Calculated properties

ZrNb2N3 (P-6m2), N-site S (S_N) (site 1 of 3), 1 in 24 by AM05 → density of states within about 0.4 eV of the Fermi level 0.312 states/eV per atom
Fr5HF4 (I4/m), (001) surface, 6.1 Å film by HISS → calculated smallest direct gap 3.594 eV
(0 0 1)-oriented Sc2SbS surface (Pnma), 13.1 Å film by EV93 → work function 2.34 eV
ScF3 (Pm-3m), Sc-site Pb (Pb_Sc), 1 in 8 by MS1 → net spin moment of the cell 1 μB, largest spin moment on one atom 0.419 μB
(1 0 0)-oriented Rb2CdSnTe4 surface (I-42m), 4.4 Å film by DFT (r2SCAN) → surface energy 0.20 J/m²
Y2Te3 (Fddd), Y-site Sc (Sc_Y) (site 1 of 2), 1 in 16 by GW (G0W0 from PBEsol) → calculated widest gap near the Fermi level 1.170 eV, calculated gap between filled and empty levels 1.170 eV
NbNiSi2 (P4/nmm), neutral missing Si atom (V_Si) (8-fold site), 32-atom cell by DFT (r2SCAN) (remark: doubtful) → net spin moment of the cell 4.75 μB
(11-20)-oriented Fe5Co surface (P-3m1), 5.9 Å film by MACE-MPA-0 (machine-learned potential) → surface energy 2.48 J/m²
(1 0 0)-oriented In2AsSb surface (P4/nmm), 8.5 Å film by DFT (r2SCAN) (remark: doubtful) → work function 4.55 eV
La5Ag2In (I4/mcm), neutral La vacancy (14-fold site), 32-atom cell by DFT (r2SCAN) → density of states within about 0.4 eV of the Fermi level 1.217 states/eV per atom
(10-10)-oriented CsK2At3 surface (P-3m1), 18.1 Å film by DFT (LDA) (remark: doubtful: it includes the strain energy of another functional's geometry) → surface energy 0.27 J/m²
BaO2F (R3m), neutral F self-interstitial (F_i), 32-atom cell by DFT (r2SCAN) → largest shift of a host atom 2.262 Å